Calculated properties

the titanium vanadium oxide Ti$_{2}$VO$_{4}$ (space group No. 15) was studied in r2SCANh, where its calculated band gap equals 1.29 eV.
Within r2SCAN+rVV10, the (111) surface of Li5PSe4Cl2 (space group Cm) is found to have a surface energy of 0.41 J/m².
the copper gallium oxide CuGaO$_{3}$ (space group No. 12) was studied in r2SCAN+U, where its bulk modulus equals 99 GPa.
the Fe-Pd compound Fe$_{7}$Pd$_{6}$ (space group No. 55) was studied in DFT (r2SCAN), where its calculated band gap equals 0.00 eV.
Within hybrid DFT (HSE06), the barium zinc nitride Ba$_{2}$ZnN$_{2}$ (space group No. 139) is found to have a calculated band gap of 1.28 eV.
Within r2SCAN+rVV10, the (0001) surface of Ga2S3 (space group R-3m) is found to have an ionization potential of 6.87 eV.
the magnesium nickel fluoride MgNi$_{2}$F$_{6}$ (space group No. 162) was studied in Boltzmann equation in the hybrid HSE06 (remark: without scattering by spins), where its ratio of the best direction's lattice thermal conductivity to the worst's at 300 K by the Boltzmann equation in HSE06 equals 1.28, its lattice thermal conductivity in its worst direction at 300 K by the Boltzmann equation in HSE06 equals 7.92 W/(m K), its mean lattice thermal conductivity at 300 K by the Boltzmann equation in HSE06 equals 9.41 W/(m K) and its mean lattice thermal conductivity in HSE06 at 300 K in grains of 20 nm equals 4.89 W/(m K).
Ag6MnCl12 (space group R-3) was studied in r2SCAN+rVV10, where its formation energy equals -0.78 eV per atom.
the Sc-Zr-Co-In compound Sc$_{2}$Zr$_{2}$Co$_{2}$In$_{5}$ (space group No. 10) was studied in DFT (r2SCAN), where its volume equals 20.3 Å³ per atom.
Within r2SCAN's bands fitted to HSE06's (with spin-orbit coupling), Cu2SiSe3 (space group Cc) is found to have a band gap of the bands used, in HSE06 with spin-orbit coupling of 1.41 eV.
Hf3NbN4 (space group R-3m) was studied in DFT (r2SCAN), where its density equals 12.49 g/cm³, its energy above competing phases equals 72 meV/atom, its cohesive energy equals 7.33 eV/atom and its states at Fermi level equals 0.34 per eV per atom.
SrHg2In2 (space group I4/mmm) was studied in r2SCAN+rVV10, where its volume equals 26.6 Å³ per atom.